TlCaMoCl6 [P-31c] | HSE06 | largest sphere-integrated Mo moment magnitude 2.12 Bohr magnetons
PuU3Rb4O12 [#139] | HSE06 | largest sphere-integrated Pu moment magnitude 3.65 Bohr magnetons | largest sphere-integrated U moment magnitude 0.89 Bohr magnetons
Mo2O2(PO4)(P2O7) [Cc] | HSE06 | largest sphere-integrated Mo moment magnitude 0.41 Bohr magnetons
Ce2Cl5F2 [Cmmm] | HSE06 | largest sphere-integrated Ce moment magnitude 0.52 Bohr magnetons
PbCu2(AsO4)(OH)3·2H2O [#14] | HSE06 | largest sphere-integrated Cu moment magnitude 0.76 Bohr magnetons
UAgLi2Br8 [#2] | HSE06 | largest sphere-integrated U moment magnitude 1.18 Bohr magnetons
W3Bi17O34 [#1] | HSE06 | largest sphere-integrated Bi moment magnitude 0.10 Bohr magnetons
Cu3In2(PO4)4 [P21/c] | HSE06 | largest sphere-integrated Cu moment magnitude 0.78 Bohr magnetons
IrBi2NaO6 [#14] | HSE06 | largest sphere-integrated Ir moment magnitude 0.81 Bohr magnetons | largest sphere-integrated O moment magnitude 0.24 Bohr magnetons
K4OsO4 [C2/m] | HSE06 | largest sphere-integrated Os moment magnitude 0.84 Bohr magnetons | largest sphere-integrated O moment magnitude 0.14 Bohr magnetons
WCeCa2O6 [#148] | HSE06 | largest sphere-integrated Ce moment magnitude 0.95 Bohr magnetons | largest sphere-integrated W moment magnitude 0.42 Bohr magnetons
Co2CrTi3(PO4)6 [R3] | HSE06 | largest sphere-integrated Co moment magnitude 2.70 Bohr magnetons | largest sphere-integrated Cr moment magnitude 2.42 Bohr magnetons | largest sphere-integrated Ti moment magnitude 0.69 Bohr magnetons
Ba3Bi2MnO9 [P-3m1] | HSE06 | largest sphere-integrated Mn moment magnitude 3.30 Bohr magnetons
CsSrCrF6 [Imma] | HSE06 | largest sphere-integrated Cr moment magnitude 2.42 Bohr magnetons
Co2AgLiF8 [#65] | HSE06 | largest sphere-integrated Co moment magnitude 3.12 Bohr magnetons | largest sphere-integrated F moment magnitude 0.15 Bohr magnetons | largest sphere-integrated Ag moment magnitude 0.13 Bohr magnetons
VSnCrO6 [#102] | HSE06 | largest sphere-integrated Cr moment magnitude 2.42 Bohr magnetons
RhK6F12 [#2] | HSE06 | largest sphere-integrated Rh moment magnitude 0.62 Bohr magnetons | largest sphere-integrated F moment magnitude 0.48 Bohr magnetons
CsLiCeBr5 [C2/c] | HSE06 | largest sphere-integrated Ce moment magnitude 0.99 Bohr magnetons
PuUO4 [#166] | HSE06 | largest sphere-integrated Pu moment magnitude 3.75 Bohr magnetons | largest sphere-integrated U moment magnitude 1.67 Bohr magnetons
copper(II) gallate [#141] | HSE06 | largest sphere-integrated Cu moment magnitude 0.79 Bohr magnetons
CrAg2Rb3Br9 [#164] | HSE06 | largest sphere-integrated Cr moment magnitude 3.01 Bohr magnetons | largest sphere-integrated Br moment magnitude 0.15 Bohr magnetons | largest sphere-integrated Ag moment magnitude 0.13 Bohr magnetons
KMnCrCl5 [C2/c] | HSE06 | largest sphere-integrated Mn moment magnitude 4.33 Bohr magnetons | largest sphere-integrated Cr moment magnitude 3.44 Bohr magnetons
Li2CuRhO4 [P2/m] | HSE06 | largest sphere-integrated Cu moment magnitude 0.69 Bohr magnetons | largest sphere-integrated Rh moment magnitude 0.60 Bohr magnetons
CaMnCl6 [C2] | HSE06 | largest sphere-integrated Mn moment magnitude 3.18 Bohr magnetons